First-principles data

At the HSE level, Nb_Zr-F_i in m-zirconium(IV) oxide (charge -2, spin 1, about C1 symmetry, nucleus: Nb with 7 O at 2.07 to 2.35 Å, part of the defect and with the most spin) (remark: transition-metal guests' couplings missed their lab check; the orbital term is left out, and may be large) shows an axial ⁹³Nb hyperfine coupling b (A∥ = a + 2b) of 18.5 MHz.

At the DD-PBE0 on HSE06 geometries level, Nb_Hf-N_i in baddeleyite-type hafnium(IV) oxide (charge -1, spin 1/2, about C1 symmetry, nucleus: Nb with 7 O at 2.00 to 2.33 Å and 1 N at 2.10 Å, part of the defect and with the most spin) (remark: transition-metal guests' couplings missed their lab check; this charge is never the stable one; the orbital term is left out, and may be large) shows an axial ⁹³Nb hyperfine coupling b (A∥ = a + 2b) of -90.9 MHz.

According to PBEsol on HSE06 geometries, a Nb_Al center in corundum (aluminum(III) oxide) (charge 0, spin 1, about C3 symmetry, nucleus: Nb with 6 O at 2.04 to 2.13 Å, part of the defect and with the most spin) (remark: transition-metal guests' couplings missed their lab check; the orbital term is left out, and may be large) has an axial ⁹³Nb hyperfine coupling b (A∥ = a + 2b) of -40.9 MHz.